Calculated properties

compound, symmetry, case, theory, remark, result, experiment
orthorhombic germanium selenide, -, "cobalt substituting for germanium, 1 in every 16 substituted", GW (G₀W₀@r²SCAN), -, calculated largest eigenvalue gap in the neighborhood of the Fermi level 1.364 eV; calculated electronic gap between occupied and empty levels 1.364 eV, undoped GeSe (Pnma): band gap 1.08 eV (indirect)
V2FeBaAg2O8, P-3m1, -, HSE06, -, magnetization M 0.3 Bohr magnetons per atom, -
Ga2Ti6C, Fm-3m, -, PBEsol, -, N(E) within ~0.4 eV of EF 1.072 states/eV per atom; largest on-site spin moment 0.180 μ_B, -
Al2Zr2Sc4SiC, I4/mmm, -, LAK, doubtful: it includes the strain energy of another functional's geometry, enthalpy of formation -0.4 eV per atom, -
BaMg2P2, I4/mmm, "neutral Mg vacancy, 45-atom cell, from the pure elements", r2SCAN, -, formation enthalpy 3.4 eV, -
MoTa5, P4/mmm, -, mBEEF, -, N(E) within ~0.4 eV of EF 1.137 states/eV per atom, -
Mo10Zr10B2C13, P1, middle pair, r²SCAN+D3(BJ)-ATM, -, N(E) within ~0.4 eV of EF 0.431 states/eV per atom, -
Pd2MoGe3, Pmc2_1, "(110) slab, slab thickness = 10.0 Å", r2SCAN, -, surface energy per unit area 1.5 J/m², -
Ca2GeP2, Cmc2_1, "(100) slab, slab thickness = 7.6 Å", r²SCAN+D3(BJ), -, surface energy per unit area 1.0 J/m², -
In5Cu10B5As2S18, P1, dopants on mutually distant sites, r2SCAN, -, pairwise interaction energy ΔE_int (positive = repulsive) 0.034 eV, -
Ti2ScLiO6, Pmc2_1, -, r2SCAN, -, unit-cell parameter a 7.458 Å; lattice parameter b 5.081 Å; unit-cell edge length c 5.356 Å, -
Ga3PdIr2, P4/mmm, "(110) slab, slab thickness = 6.2 Å", HISS, -, work function Φ 4.9 eV, -
CaPdAgSi2, -, "(100) film, about 10 Å thick, with Cu for the outermost Ag", HSE06, -, N(E) within ~0.2 eV of EF 0.402 states/eV per atom, -
Cd3MgS3Se, Cm, "neutral cadmium vacancy (next to 2 S and 2 Se), 48 atoms/cell", r2SCAN, -, mean outward displacement of first-shell atoms from the defect site -0.174 Å; greatest distance moved by any host atom 0.211 Å, -
Al2In3AsSb4, Imm2, "neutral aluminum vacancy (next to 2 As and 2 Sb), relative to the pure elements, supercell of 30 atoms", PBEsol, doubtful, formation enthalpy 2.7 eV, -
VNbO4, I-4m2, "S substituting for O (next to 1 Nb and 2 V), 1 in 20", HSEsol, -, net spin magnetisation per cell 10 μ_B; largest on-site spin moment 1.624 μ_B, -
Zn7MgSSe7, Cm, "neutral copper at an interstitial site, relative to the pure elements, supercell of 32 atoms", r2SCAN, doubtful: it includes the strain energy of another functional's geometry, formation enthalpy 3.0 eV, -
La2Zn2SiGe, C2221, -, WC, -, N(E) within ~0.4 eV of EF 0.543 states/eV per atom, -
RuCaSrH6, F-43m, -, WC, -, effective mass of electrons 0.68 m_0, -
BiMgRb, P4/nmm, "(100) slab, slab thickness = 7.4 Å", PBEsol, -, surface energy per unit area 0.4 J/m², -
Zr6AlGaSe2, Amm2, -, optPBE-vdW, -, "N(E) within ~0.4 eV of EF 0.634 states/eV per atom; energy of mixing ΔE_mix (reference states: Zr3AlSe and Zr3GaSe, both in space group Cmcm) 0.625 meV/atom", -
Ti5Ge3N, P6_3/mcm, "carbon substituting for nitrogen, 1 in every 4 substituted", PBEsol, -, substitution energy E_sub 2.0 eV, -
La8SiBi5, I-4, "neutral interstitial silicon, relative to the pure elements, supercell of 28 atoms", MACE-MPA-0 (machine-learned potential), -, formation enthalpy -0.1 eV, -
SbTeBr, P3m1, "sheet, 1 layer", rVV10, -, harmonic average of the effective mass of holes over crystal directions 0.831 m_0, -